Computed values

Calculations on a Zn atom (neighbours O at 2.01, 2.08, 2.11, 2.13, 2.18 and 2.43 Å; nearest metal Ga at 2.77 Å; 3.75 Å from the defect) at an O vacancy (charge +2; the missing O was bonded to 3 In; nearest metals In at 2.5 Å, In at 2.6 Å, In at 3.0 Å, Zn at 3.2 Å and Zn at 3.4 Å) in amorphous In-Ga-Zn-O (In:Ga:Zn = 3:1:2) with LAK ΔSCF on r2SCAN geometries (remark: not checked against measurements; a learned potential made the glass; without the cell's charged background, about 0.2 eV higher per unit of positive charge) yield an E_B(Zn 2p) − ⟨E_B(Zn 2p, defect-free film)⟩ of -0.03 eV. With rev-vdW-DF2//r2SCAN+rVV10, we obtain for the reaction BCl2* → BCl* + Cl* (decomposition of an adsorbed fragment; the group's Cl moves to a surface Ge atom that is three or more bonds from its site, and its B atom bonds to a surface Ge atom that is bonded to its site) at neighbouring atoms of two dimers in one row (Ge-BCl2 and Ge-Cl) on otherwise clean Ge(001)-(2×1) surface (2.56 nm² simulation cell) (remark: r2SCAN+rVV10 missed its lab check on barriers) a reaction barrier of 0.90 eV. Calculations on the reaction Al(iPr-amd)(CH3)2* → Al(iPr-amd)(CH3)* + CH3* on Al/Cu-terminated η2-CuAl(001) (axes b < c < a) (iPr-amd: N,N'-diisopropylacetamidinate) with rev-vdW-DF2 yield a breaking Al-C bond distance at the TS of 2.52 Å, a ν‡ (magnitude of the imaginary frequency, fixed slab) of 40 cm^-1, a transition-state net Bader charge of the adsorbate of -0.41 e and a ΔE_ZPE‡ for the forward reaction of 0.02 eV. With RPBE//rev-vdW-DF2, we obtain for NbBr5* dissociation into NbBr4* and Br* on Si-terminated NbSi2(10-12) with 9.8 preadsorbed H atoms per nm² (periodic surface cell of 1.53 square nanometres) (remark: the surface itself rearranges; the layer rearranges into a higher form than its reference, and a lower one may exist; it may split as it lands; the reactant is unbound in this method, so this means little) a reaction barrier measured from the adsorbed reactant of 0.12 eV. With r2SCAN, we obtain for diplatinum silicide (Pt2Si) in I4/mmm, tetragonal ([001] tensile deformation with full transverse and shear relaxation) an elastic strain energy per atom under a tensile strain of 15% of 159.9 meV per atom. With r2SCAN-D4/SMD//B3LYP-D4 with no outer waters, we obtain for the aqueous conversion of [AsO(C6H4O2)]⁻ (trigonal pyramidal, singlet, ligand bound by 2 phenolic O) to [AsO(C6H5O2)(OH)]⁻ (trigonal pyramidal, singlet, ligand bound by 1 phenolic O, protonated at phenolic O) (balanced by liquid water; ligand, in any protonation state: catecholate) (remark: not checked against measurements) a standard free energy change ΔG° at 25 °C of 13.5 kJ mol⁻¹. Calculations on the Zn_In-H_i associate in bixbyite indium oxide (global-minimum configuration found for each charge state) with HSE06 (remark: the supercell may bias an open shell's anisotropy; not checked against measurements) yield an ε(+1/0) − E_VBM at ΔV/V = -1.5% (hydrostatic) of 0.382 eV, an ε(+1/0) − E_VBM at ΔV/V = +1.5% (hydrostatic) of 0.446 eV, a charge transition level ε(+1/0) relative to the VBM at -2% biaxial strain in the (001) plane, most favorable defect orientation of 0.373 eV, a charge transition level ε(+1/0) relative to the VBM at +2% biaxial strain in the (001) plane, most favorable defect orientation of 0.434 eV, a thermodynamic transition level (+1/0) relative to the valence band maximum, uniaxial stress along [110] giving -1% strain, energetically preferred orientation of 0.407 eV and a thermodynamic transition level (+1/0) relative to the valence band maximum, uniaxial stress along [110] giving +1% strain, energetically preferred orientation of 0.411 eV. Calculations on the band of the bend of CH bonded to two C and two Ru (mixed with the bend of CH bonded to two C and Ru; the higher in wavenumber of 2 such; one mode per cell) at the reacting site after the step RuCp2 → Ru(C5H5)* + C5H5* on bare Ru(0001) (1.0 nm² cell) with r2SCAN+rVV10 (remark: the product may have lower forms) yield a contribution of the assigned motion to the band of 48 %.